Computed values

C (space group Fd-3m), sheared along [-1-12] on (111), cell otherwise free to relax; r2SCAN meta-GGA (remark: on a k-mesh that may miss the band edges); computed band gap (at 0% shear strain): 4.36 eV; computed band gap (at 1.4% shear strain): 4.21 eV; computed band gap (at 3.5% shear strain): 3.98 eV; computed band gap (at 7% shear strain): 3.59 eV; computed band gap (at 10.5% shear strain): 3.15 eV; computed band gap (at 14% shear strain): 2.66 eV
P-doped amorphous SiO2 (PSG) with eight Si atoms for every P atom (simulation cell Si₃₂P₄O₇₄), one NH3 molecule, at one cell's bottleneck, in a ring of 11 Si, 1 P and 12 O atoms, centred 1.79 Å from the nearest atom of the undisturbed glass, closest contact N to Si 1.94 Å, at the transition state; r²SCAN+rVV10 (remark: the glass is a bond-switching model); Bader charge of the molecule: 0.07 e; longest bond length in the molecule: 1.026 Å; largest displacement of an atom of the glass: 0.65 Å; strain energy of the glass: 2.34 eV
substitutional Cl at the O site in low-density amorphous InGaZnO₄ (ρ = 5.24 g/cm³), O site, originally CN = 4 with r(O–Ga) = 1.86, 1.90 Å and r(O–Zn) = 2.03, 2.27 Å, EC − EF = 0, w.r.t. ½Cl₂ and ½O₂; HISS (remark: a learned potential made the glass; not checked against measurements; one site in one model; the ion has left its site, so it's more like an interstitial near a neutral vacancy; a lower form of another sort isn't counted); formation energy (charge -1): 2.46 eV
reaction SbS₂(g) + e⁻ → SbS⁻(g) + S(g); CCSD(T)//ωB97X-D3(BJ) (remark: not checked against measurements); thermochemical threshold energy at 0 K: 0.64 eV